formula & space group & system & theory & remark & phonon thermal conductivity degradation (T = 300 K) [%] & additional thermal resistivity at 300 K [m K/kW] \\
\hline
3C-SiC & #216 & $\mathrm{Mo_{Si}}$, +2 charge state, 1 × 10²⁰ defects per cm³, excluding phonon scattering by free carriers & PBEsol (partly with r2SCAN force constants) + T-matrix and Boltzmann transport & the same calculation in r2SCAN missed its lab check on dopants that give free carriers; the defect's scattering is probably a little low; may not be converged in the phonon mesh; from a small supercell, whose images affect the defect strongly & 62 & 3.4 \\